DFT results

Within CCSD(T)//ωB97X-D3(BJ), the gas-phase dissociative electron attachment e⁻ + SiEtCl3 → SiEtCl2⁻ + Cl (remark: not checked against measurements) is found to have an E<sub>th</sub> (thermochemical, 0 K) of 2.58 eV. Within r²SCAN-D4//ωB97X-D3(BJ), the gas-phase dissociative electron attachment e⁻ + AlMe2Et → AlMe2 + C2H5⁻ (remark: not checked against measurements) is found to have an E<sub>th</sub> (thermochemical, 0 K) of 3.41 eV.